* TiN(111)–Hf0.5Zr0.5O2–TiN(111) sandwich structure with Hf0.5Zr0.5O2 in the orthorhombic phase, Zr atom (bonded to 4 O at 2.08 to 2.23 Å, 1 H at 2.17 Å and 1 Ti at 3.06 Å; bonded to the added H; 2.8 Å into the orthorhombic Hf0.5Zr0.5O2 from the electrode's outer plane that the polarization points towards) at interstitial H (1.8 Å into the orthorhombic Hf0.5Zr0.5O2 from the electrode's outer plane that the polarization points towards) in a stack: DFT-r2SCAN (remark: one small model of the interface; the stack's own moments are left out) Bader partial charge q of zirconium (ground state) 1.78 e, on-site electron population difference, core-hole state minus ground state, in bands within ~1 eV of EF 1.04
* baddeleyite (ZrO2), Ga_Zr–C_O, charge -3, on the O site with 4 Zr at 2.15 to 2.27 Å, atom: Zr with 6 O at 2.07 to 2.31 Å and 1 C at 2.18 Å, 2.2 Å from the defect: DFT-r2SCAN ground-state q_Bader(Zr) 2.50 e, Δq_Bader(Zr) relative to the pristine bulk -0.17 e
* HfN (Fm-3m, #225), vacancy-mediated Zr diffusion, replacing hafnium, with a hafnium-site vacancy as its partner: DFT-r2SCAN Bader charge on Zr at the saddle point 1.87 e, local magnetic moment on Zr in the transition state 0 μ_B, transition-state relaxation volume 4.4 Å³, closest Zr-N contact in the saddle-point configuration 2.02 Å
* HfZrO4 (Pc), C on O's site next to La on Hf's site, polar orthorhombic phase, Hf and Zr in alternate (001) planes, charge -1, on the O site with 2 Hf at 2.12 to 2.24 Å and 2 Zr at 2.15 to 2.26 Å: DFT-r2SCAN Bader atomic charge at a single Zr site (distance to defect centre: 4.9 Å) 2.66 e